anatase (TiO2), iron dopant on a titanium site, charge -2, spin 2, about D2d symmetry, nucleus: Ti with 6 O at 1.87 to 2.02 Å, 3.02 Å from the atom with the most spin, mean of 4 alike by PBEsol on HSE06 geometries (remark: hardly checked against measurements for such a metal) => isotropic ⁴⁷Ti hyperfine coupling a -0.65 MHz, axial ⁴⁷Ti hyperfine coupling b (A∥ = a + 2b) -0.26 MHz